DFT-r2SCAN predicts that a Si dangling bond plus H, back-bonded to two Si and one O, near the interface of a Hf0.5Zr0.5O2/SiO2 stack on Si(001) (0.5 Å from the bottom SiO2/Si(001) interface (interface 4), on the Si side) (remark: one site in one model; a lower structure may be missing; the same calculation in HSE06 missed its lab check) has an Eb (positive if bound) vs. H_i at a depth of 6.5 Å in Si, at EF = Ev(Si) of 2.34 eV, a binding energy with respect to the hydrogen interstitial 6.5 Å deep in the silicon (positive when bound) for a Fermi level in the middle of the silicon band gap of 2.72 eV and a binding energy with respect to the hydrogen interstitial 6.5 Å deep in the silicon (positive when bound) for a Fermi level at the silicon conduction band edge of 2.66 eV.